Simulation summary

ordered Cs0.5Li0.5CuBr2 (010) surface [I222], 12.5 Å film by HISS+SOC (remark: doubtful: it includes the strain energy of another functional's geometry) -> surface energy σ 0.1 J/m2
Cu2I3 (010) surface [Cc], 6.1 Å film by r²SCAN+SOC (remark: doubtful: it includes the strain energy of another functional's geometry) -> surface energy σ 0.2 J/m2
Sn2Si7C [R3m], (11-20) surface, 7.7 Å film by r²SCAN -> surface energy σ 1.3 J/m2
PtPdCu2 [Fm-3m], (110) surface, 6.3 Å film by r²SCAN -> surface energy σ 1.7 J/m2
Ta5Ru6Cu (001) surface [Immm], 6.6 Å film by vdW-DF2 (remark: doubtful: it includes the strain energy of another functional's geometry) -> surface energy σ 1.9 J/m2
ScAgGe (11-20) surface [P-6m2], 6.5 Å film by PET-OMAD-S (machine-learned potential) -> surface energy σ 1.3 J/m2
AlBiS2 (110) surface [P2/c], 9.6 Å film by WC (remark: doubtful: it includes the strain energy of another functional's geometry) -> surface energy σ 0.8 J/m2
NaRuPb2O6 (001) surface [P2_1/c], 12.1 Å film by HSE06 (remark: doubtful: it includes the strain energy of another functional's geometry) -> surface energy σ 0.5 J/m2
LaIr (10-10) surface [P6_3/mmc], 11.5 Å film by r²SCAN -> surface energy σ 1.0 J/m2
Au [R-3m], (0001) surface, 14.3 Å film by PBEsol+D3(BJ) (remark: doubtful: it includes the strain energy of another functional's geometry) -> surface energy σ 1.7 J/m2 [experimental value: Au (fcc, Fm-3m): mean surface energy = 1.4 J/m²]
tetragonal CsO2 (001) surface, 10.7 Å film by r²SCAN -> surface energy σ 0.1 J/m2
NbCoGe [Pnma], (001) surface, 3.5 Å film by HSE06 (remark: doubtful: it includes the strain energy of another functional's geometry) -> surface energy σ 2.5 J/m2
ordered Cd0.75Zn0.25S0.75Te0.25 (11-20) surface [R3m], 12.4 Å film by PBEsol -> surface energy σ 0.6 J/m2
Nb5Ge [Cmmm], (010) surface, 13.5 Å film by r²SCAN+SOC -> surface energy σ 2.7 J/m2
Ti2Te3 (010) surface [C2/m], 3.7 Å film by TM (remark: doubtful: it includes the strain energy of another functional's geometry) -> surface energy σ 0.6 J/m2
La3GeS2 (001) surface [Immm], 12.5 Å film by r²SCAN -> surface energy σ 0.9 J/m2
La3NPBi (010) surface [P2_1/m], 8.6 Å film by WC (remark: doubtful: it includes the strain energy of another functional's geometry) -> surface energy σ 1.0 J/m2
PdAu2Sn2Sb2 (010) surface [C2/m], 10.6 Å film by r²SCAN -> surface energy σ 0.7 J/m2
LaSeO3F [P21/m], (010) surface, 11.1 Å film by HSE12s (remark: doubtful: it includes the strain energy of another functional's geometry) -> surface energy σ 0.4 J/m2
TaIr5 [Cmmm], (100) surface, 5.8 Å film by PBEsol -> surface energy σ 3.6 J/m2
HgSe (110) surface [Pmn2_1], 7.8 Å film by r²SCAN (remark: doubtful: it includes the strain energy of another functional's geometry) -> surface energy σ 0.0 J/m2
FrCuAs [C2/m], (110) surface, 11.9 Å film by PET-MAD-S 1.6 (machine-learned potential) -> surface energy σ 0.6 J/m2
Hf3MnN (110) surface [Cmcm], 6.2 Å film by r²SCAN (remark: doubtful) -> surface energy σ 1.8 J/m2
CdAlSbSe (11-20) surface [R3m], 10.8 Å film by PET-OMAD-S (machine-learned potential) -> surface energy σ 0.4 J/m2